{"formula": "Si3Ge", "sg": "Cc", "case": "(010) surface, 6.7 Å film, hydrogen-capped", "xc": "DFT-PBEsol", "distance between the film's outermost nuclei other than H [Å]": 4.588, "shortest distance between two atoms other than H [Å]": 2.311}
{"formula": "YVRu2", "sg": "P4/mmm", "xc": "WC", "calculated band gap [eV]": 0.00}
{"formula": "InGaSeTe", "case": "neutral Se antisite on the Te site in a sheet, cell size N_atoms = 36", "xc": "HSE06@PBE", "remark": "doubtful", "electron affinity [eV]": 4.02}
{"formula": "AuAg2", "sg": "P-3m1", "case": "(10-11) slab, 9.6 Å slab", "xc": "revPBE", "remark": "doubtful: it includes the strain energy of another functional's geometry", "surface energy [J/m²]": 0.59}
{"formula": "Fe2CoO3", "sg": "I4/mmm", "case": "(0 0 1) slab, 6.3 Å slab", "xc": "DFT-PBE", "remark": "doubtful: it includes the strain energy of another functional's geometry", "surface energy [J/m²]": 0.66}
{"formula": "Ga3Te2Se", "sg": "C2/m", "case": "sheet, 1L", "xc": "HSE06@PBE", "ionization potential [eV]": 5.50}
{"formula": "TiNiCu", "sg": "I4mm", "case": "(110) surface, 4.3 Å film", "xc": "SevenNet-l3i5 (machine-learned potential)", "surface energy [J/m²]": 1.28}
{"formula": "LaIn3", "sg": "Pm-3m", "case": "(1 1 1) slab, 10.8 Å slab", "xc": "revPBE", "remark": "doubtful: it includes the strain energy of another functional's geometry", "surface energy [J/m²]": 0.59}
{"formula": "orthorhombic platinum silicide", "case": "(0 0 1) slab, 9.0 Å slab", "xc": "DFT-PBE", "mean distance to the nearest neighbour [Å]": 2.414, "distance between the film's outermost nuclei [Å]": 8.019, "shortest distance between two atoms [Å]": 2.382}
{"formula": "Cd3HgZnTe5", "sg": "Cm", "xc": "DFT-PBE", "hole mass (harmonic mean over directions) [m_e]": 0.116}
{"formula": "CrGaO3", "sg": "R32", "case": "neutral interstitial F, cell size N_atoms = 40", "xc": "DFT-PBEsol", "largest shift of a host atom [Å]": 0.234}
{"formula": "chalcopyrite cadmium germanium phosphide", "sg": "I-42d", "measured": "formation enthalpy = -97.2 kJ/mol", "xc": "DFT-PBE", "formation energy [eV per atom]": -0.13}